According to derived from the RPA on formation and cohesion (on PBEsol's orbitals), LiSr<sub>2</sub>Mg<sub>2</sub>N<sub>3</sub> (space group P3m1) has a random-phase approximation (RPA) formation energy E<sub>f</sub> normalized per N atom of -1.80 eV.
At the r2SCAN level, HfMn<sub>6</sub>Ga<sub>2</sub>Ge<sub>4</sub> (space group P6/mmm) shows a formation energy from the elements of -0.2 eV/atom.